With GGA-PBEsol, we obtain for TaNbO5 (space group #10) an atomic volume of 17.3 Å³ per atom.
Calculations on ScInGaN3 (space group #8) with GGA-PBE (remark: doubtful) yield a hole conductivity effective mass (directional harmonic mean) of 0.517 m_e.